Calculated properties

Formula & System & Theory & Remark & Dopant–vacancy pair binding energy, adjacent Mo vacancy, positive if attractive [eV] & Relative activation energy for vacancy hopping vs Mo (barrier difference less binding) [eV] \\
\hline
Al on Mo's site in amorphous MoN & mean over sites & DFT (r2SCAN) & not checked against measurements; a learned potential made the glass; some hops differ from the host atom's; only 2 sites gave a value; sites were chosen for an easy hop of the host's atom & 0.40 & -1.01 \\